Compound	System	Functional	Remark	Result
a-Al₂O₃/ZnO(112̄0)	model's 6 O atoms bonded to three Al and one Zn in the amorphous Al2O3 in a stack	PBEsol on HSE06 geometries	atoms' shifts narrowly missed their lab check; one small model of the interface; includes this model's interface dipole	mean O 1s chemical shift (initial state) from the average binding energy in the bulk-like ZnO region -0.46 eV; minimum initial-state O 1s core-level shift relative to the mean line inside the ZnO -0.83 eV; max. initial-state O 1s CLS (vs. ZnO-interior average) -0.08 eV
InGaZnO₄ in the amorphous state	13 O atoms (those within 4 Å of the defect) at an O vacancy (charge +2; the missing O was bonded to 1 In, 1 Ga and 1 Zn; nearest metals In at 2.1 Å, Zn at 2.2 Å, Ga at 2.4 Å, Zn at 2.9 Å and Zn at 3.0 Å)	r²SCAN	not checked against measurements; a learned potential made the glass; without the cell's charged background, about 0.2 eV higher per unit of positive charge	average initial-state O 1s BE shift vs. the same atoms in the defect-free cell 0.02 eV
amorphous 1:1:4 indium-gallium-zinc oxide	84 O atoms, defect-free, quenched sample 3	r²SCAN	not checked against measurements; a learned potential made the glass	average initial-state O 1s binding energy shift of the 7 atoms coordinated by 1 In, 1 Ga and 2 Zn relative to the overall O average 0.26 eV; site-averaged O 1s binding energy shift ΔE_B without final-state effects for the 18 atoms with a first coordination shell of 1 In and 3 Zn, relative to the overall O average -0.01 eV; initial-state contribution to the oxygen 1s binding-energy shift, averaged over the 14 atoms bonded to 4 Zn and referenced to the average of all oxygen atoms -0.06 eV
HfO₂ on (0001)-oriented GaN	model's 18 O atoms bonded to four Hf in the amorphous HfO2 in a stack	PBEsol on HSE06 geometries	atoms' shifts narrowly missed their lab check; one small model of the interface	mean initial-state ΔBE(O 1s) relative to the a-HfO₂ interior average 0.18 eV; minimum O 1s binding energy shift without final-state screening, measured from the average line inside the amorphous HfO₂ -0.46 eV; upper end of the range of initial-state O 1s binding-energy shifts from the average line inside the a-HfO₂ 0.65 eV
HfO₂ on (110)-oriented GaAs	model's 9 O atoms bonded to two Hf and one Ga in the amorphous HfO2 in a stack	PBEsol on HSE06 geometries	atoms' shifts narrowly missed their lab check; one small model of the interface	mean initial-state ΔBE(O 1s) relative to the a-HfO₂ interior average -0.02 eV; minimum O 1s binding energy shift without final-state screening, measured from the average line inside the amorphous HfO₂ -0.58 eV; upper end of the range of initial-state O 1s binding-energy shifts from the average line inside the a-HfO₂ 0.47 eV
amorphous Al2O3 on amorphous InGaZnO4	model's 3 O atoms bonded to one Al, one Ga and one In in the amorphous InGaZnO4 in a stack	PBEsol on HSE06 geometries	atoms' shifts narrowly missed their lab check; one small model of the interface	mean initial-state ΔBE(O 1s) relative to the a-InGaZnO₄ interior average -0.52 eV; minimum O 1s binding energy shift without final-state screening, measured from the average line inside the amorphous InGaZnO₄ -0.62 eV; upper end of the range of initial-state O 1s binding-energy shifts from the average line inside the a-InGaZnO₄ -0.46 eV
amorphous 2:1:1 indium-gallium-zinc oxide	14 O atoms (those within 4 Å of the defect) at an O vacancy (charge +2; the missing O was bonded to 2 In, 1 Ga and 1 Zn; nearest metals Zn at 2.2 Å, Ga at 2.4 Å, In at 2.4 Å, In at 2.6 Å and Zn at 3.5 Å)	r²SCAN	not checked against measurements; a learned potential made the glass; without the cell's charged background, about 0.2 eV higher per unit of positive charge	average initial-state O 1s BE shift vs. the same atoms in the defect-free cell 0.30 eV
amorphous 3:1:2 indium-gallium-zinc oxide	11 O atoms (those within 4 Å of the defect) at an O vacancy holding one H (charge +1; as H on metal; the missing O was bonded to 1 In, 1 Ga and 2 Zn; nearest metals Ga at 1.7 Å, In at 2.2 Å, Zn at 2.9 Å, Zn at 3.0 Å and Zn at 3.0 Å)	r²SCAN	not checked against measurements; a learned potential made the glass; includes a lasting rearrangement of the glass; without the cell's charged background, about 0.2 eV higher per unit of positive charge	average initial-state O 1s BE shift vs. the same atoms in the defect-free cell 0.12 eV
amorphous 1:2:1 indium-gallium-zinc oxide	11 O atoms (those within 4 Å of the defect) at interstitial H (charge -1; as H on metal; nearest metals Zn at 1.6 Å, Ga at 1.8 Å, In at 3.1 Å, Ga at 3.2 Å and Ga at 3.2 Å)	r²SCAN	not checked against measurements; a learned potential made the glass; usually not the lowest form at this charge; without the cell's charged background, about 0.2 eV higher per unit of positive charge	average initial-state O 1s BE shift vs. the same atoms in the defect-free cell -0.10 eV
amorphous 2:2:1 indium-gallium-zinc oxide	10 non-hydroxyl O atoms (those within 4 Å of the defect) at interstitial H (charge -1; as a hydroxyl; nearest metals Ga at 2.4 Å, In at 2.6 Å, In at 2.6 Å, In at 2.6 Å and In at 2.9 Å)	r²SCAN	not checked against measurements; a learned potential made the glass; it may ionize in a larger cell; metals trap two of the electrons, and in HSE06 such forms are almost never as stable as charge +1; without the cell's charged background, about 0.2 eV higher per unit of positive charge	average initial-state O 1s BE shift vs. the same atoms in the defect-free cell -0.18 eV
amorphous 4:2:3 indium-gallium-zinc oxide	14 O atoms (those within 4 Å of the defect) at an O vacancy (charge 0; the missing O was bonded to 2 In and 1 Ga; nearest metals Ga at 1.6 Å, In at 1.8 Å, In at 1.9 Å, In at 3.1 Å and Ga at 3.3 Å)	r²SCAN	not checked against measurements; a learned potential made the glass	average initial-state O 1s BE shift vs. the same atoms in the defect-free cell 0.02 eV
all-amorphous HfO₂-on-InGa₃Zn₂O₈ stack	model's 4 O atoms bonded to three Ga and one In in the amorphous InGa3Zn2O8 in a stack	PBEsol on HSE06 geometries	atoms' shifts narrowly missed their lab check; one small model of the interface	mean initial-state ΔBE(O 1s) relative to the a-InGa₃Zn₂O₈ interior average 0.18 eV; minimum O 1s binding energy shift without final-state screening, measured from the average line inside the amorphous InGa₃Zn₂O₈ 0.00 eV; upper end of the range of initial-state O 1s binding-energy shifts from the average line inside the a-InGa₃Zn₂O₈ 0.42 eV
amorphous GaZnO_x (Ga/Zn = 1/1)	14 O atoms (those within 4 Å of the defect) at an O vacancy holding one H (charge -1; as H on metal; the missing O was bonded to 2 Ga and 2 Zn; nearest metals Ga at 1.5 Å, Ga at 1.6 Å, Zn at 1.9 Å, Zn at 2.4 Å and Zn at 2.9 Å)	r²SCAN	not checked against measurements; a learned potential made the glass; metals trap two of the electrons, and in HSE06 such forms are almost never as stable as charge +1; without the cell's charged background, about 0.2 eV higher per unit of positive charge	average initial-state O 1s BE shift vs. the same atoms in the defect-free cell -0.17 eV
amorphous In-Ga-Zn oxide (In:Ga:Zn = 5:1:6)	90 O atoms, defect-free, quenched sample 4	r²SCAN	not checked against measurements; a learned potential made the glass	site-averaged O 1s binding energy shift ΔE_B without final-state effects for the 4 atoms with a first coordination shell of 2 In and 1 Ga, relative to the overall O average -0.05 eV; average initial-state O 1s binding energy shift of the 10 atoms coordinated by 2 In, 1 Ga and 1 Zn relative to the overall O average 0.36 eV; site-averaged O 1s binding energy shift ΔE_B without final-state effects for the 7 atoms with a first coordination shell of 2 In and 1 Zn, relative to the overall O average -0.39 eV; site-averaged O 1s binding energy shift ΔE_B without final-state effects for the 22 atoms with a first coordination shell of 2 In and 2 Zn, relative to the overall O average 0.03 eV; initial-state contribution to the oxygen 1s binding-energy shift, averaged over the 3 atoms bonded to 3 In and referenced to the average of all oxygen atoms -0.10 eV; site-averaged O 1s binding energy shift ΔE_B without final-state effects for the 7 atoms with a first coordination shell of 3 In and 1 Zn, relative to the overall O average -0.10 eV
amorphous Al2O3 between TiN(001) electrodes	model's 17 O atoms bonded to three Al and one Ti in the amorphous Al2O3 in a stack	PBEsol on r2SCAN geometries	atoms' shifts narrowly missed their lab check; one small model of the interface; the stack has a lower, rebuilt form; the shift's zero is unsure by a few tenths of an eV	mean O 1s binding energy shift in the initial-state approximation, relative to the average binding energy in amorphous Al₂O₃ at 3–5.5 Å from the metal 0.15 eV; minimum initial-state O 1s core-level shift relative to the mean line in amorphous Al₂O₃ 3 to 5.5 Å from the metal -0.28 eV; maximum O 1s initial-state CLS with respect to the average line position 3–5.5 Å from the metal in a-Al₂O₃ 0.69 eV
amorphous GaZnO_x (Ga/Zn = 2/1)	11 O atoms (those within 4 Å of the defect) at interstitial H (charge -1; as H on metal; nearest metals Ga at 1.6 Å, Ga at 1.9 Å, Ga at 2.6 Å, Zn at 2.7 Å and Zn at 3.2 Å)	r²SCAN	not checked against measurements; a learned potential made the glass; usually not the lowest form at this charge; without the cell's charged background, about 0.2 eV higher per unit of positive charge	average initial-state O 1s BE shift vs. the same atoms in the defect-free cell -0.02 eV
amorphous 1:3:6 indium-gallium-zinc oxide	10 non-hydroxyl O atoms (those within 4 Å of the defect) at interstitial H (charge +1; as a hydroxyl; nearest metals Zn at 2.4 Å, Ga at 2.5 Å, Zn at 2.6 Å, Zn at 2.8 Å and Zn at 2.9 Å)	r²SCAN	not checked against measurements; a learned potential made the glass; without the cell's charged background, about 0.2 eV higher per unit of positive charge	average initial-state O 1s BE shift vs. the same atoms in the defect-free cell 0.16 eV
amorphous In-Ga-Zn oxide (In:Ga:Zn = 1:3:2)	96 O atoms, defect-free, quenched sample 4	r²SCAN	not checked against measurements; a learned potential made the glass	site-averaged O 1s binding energy shift ΔE_B without final-state effects for the 22 atoms with a first coordination shell of 2 Ga and 1 Zn, relative to the overall O average 0.13 eV; site-averaged O 1s binding energy shift ΔE_B without final-state effects for the 3 atoms with a first coordination shell of 2 Ga and 2 Zn, relative to the overall O average 0.37 eV; initial-state contribution to the oxygen 1s binding-energy shift, averaged over the 6 atoms bonded to 3 Ga and referenced to the average of all oxygen atoms 0.48 eV; site-averaged O 1s binding energy shift ΔE_B without final-state effects for the 7 atoms with a first coordination shell of 1 Ga and 2 Zn, relative to the overall O average -0.45 eV; site-averaged O 1s binding energy shift ΔE_B without final-state effects for the 5 atoms with a first coordination shell of 1 Ga and 3 Zn, relative to the overall O average 0.21 eV; site-averaged O 1s binding energy shift ΔE_B without final-state effects for the 7 atoms with a first coordination shell of 2 In and 1 Ga, relative to the overall O average -0.37 eV
amorphous 1:1:2 indium-gallium-zinc oxide	14 O atoms (those within 4 Å of the defect) at an O vacancy holding one H (charge +1; as H on metal; the missing O was bonded to 1 In, 1 Ga and 2 Zn; nearest metals Zn at 1.6 Å, In at 2.0 Å, Ga at 2.5 Å, Zn at 3.1 Å and Zn at 3.3 Å)	r²SCAN	not checked against measurements; a learned potential made the glass; includes a lasting rearrangement of the glass; without the cell's charged background, about 0.2 eV higher per unit of positive charge	average initial-state O 1s BE shift vs. the same atoms in the defect-free cell 0.10 eV
amorphous Ga-Zn oxide (Ga:Zn = 5:1)	11 non-hydroxyl O atoms (those within 4 Å of the defect) at interstitial H (charge -1; as a hydroxyl; nearest metals Ga at 2.6 Å, Zn at 2.7 Å, Ga at 3.1 Å, Ga at 3.2 Å and Ga at 3.3 Å)	r²SCAN	not checked against measurements; a learned potential made the glass; metals trap two of the electrons, and in HSE06 such forms are almost never as stable as charge +1; includes a lasting rearrangement of the glass; without the cell's charged background, about 0.2 eV higher per unit of positive charge	average initial-state O 1s BE shift vs. the same atoms in the defect-free cell -0.14 eV